Simulation summary

rev-vdW-DF2//r²SCAN+rVV10 predicts that the reaction AsH3(g) → AsH2* + H* (dissociative adsorption) at two neighbouring rebonded atoms at a step's foot (bare Si and bare Si) on rebonded SB steps on clean Si(001)-(2×1) (periodic surface cell, 4.73 nm²) (remark: not checked against measurements; the steps were kept buckled, though a level form with spins is lower in some methods) has an E_ads of the unreacted molecule (negative = bound) of -0.48 eV. HSE06-D3(BJ)//r²SCAN+rVV10 gives the etch step (*O)2SiF2 + H2O(g) → (*O)SiF2(OH) + *OH (H2O breaking the Si-O back bond; once the site has reacted with 1 HF) on amorphous SiO2 with 4.1 OH per nm² (at a site where one Si atom starts bonded to F at 1.57, F at 1.58, O at 1.59, O at 1.61 Å, 1.45 nm² cell) (remark: not checked against measurements; one patch of a glass that a learned potential made; one site of one small amorphous model; the surface is metastable, as it has a lower form) an adsorption energy E_ads prior to reaction, with negative values for exothermic adsorption of -0.70 eV, a reaction energy from the separated reactants to the product of -0.11 eV and a ΔE_rxn (separated reactants → product, most favourable site found) of -0.46 eV.